First-principles data

Within DFT (PBEsol), N substituting for Se (site 3 of 3) in a sheet of In8Te2Se3S3 (1 in 6) is found to have a M_tot per cell of 1 μ_B and a maximum spin magnetic moment on a single atom of 0.441 μ_B. Within DFT-LDA, Nb4Al2CN (space group P-3m1, no. 164) (remark: doubtful: it includes the strain energy of another functional's geometry) is found to have an E_form of -0.7 eV atom⁻¹.